Simulation summary

monoclinic RbScTi2O6 (space group #15) | r2SCAN | valence-band separation E_v1 − E_v2: 0.00 eV
trigonal SrAlSiH (space group #156) | r2SCAN | valence-band separation E_v1 − E_v2: 0.12 eV
rhombohedral Na3Ag3CdBr8 (space group #166) | r²SCAN+rVV10 | valence-band separation E_v1 − E_v2: 0.00 eV
Ba4OSe2S (space group Imma) | r²SCAN+rVV10 | valence-band separation E_v1 − E_v2: 0.01 eV
triclinic C2H4ONF (space group #2) | r²SCAN+rVV10 | valence-band separation E_v1 − E_v2: 0.19 eV
C19H13ClO (space group Pc) | r²SCAN+rVV10 | valence-band separation E_v1 − E_v2: 0.12 eV
triclinic C12H12ClNO2S3 (space group #2) | r²SCAN+rVV10 | valence-band separation E_v1 − E_v2: 0.00 eV
monoclinic LaAgSn2Te4 (space group #10) | r²SCAN+rVV10 | valence-band separation E_v1 − E_v2: 0.58 eV
trigonal RbGaSnF6 (space group #143) | r2SCAN | valence-band separation E_v1 − E_v2: 1.86 eV
monoclinic Fr2Mg3F8 (space group #12) | r2SCAN | valence-band separation E_v1 − E_v2: 0.04 eV
monoclinic K2Mg2PoO6 (space group #12) | r2SCAN | valence-band separation E_v1 − E_v2: 0.18 eV
triclinic C9H5O5Re (space group #2) | r²SCAN+rVV10 | valence-band separation E_v1 − E_v2: 0.01 eV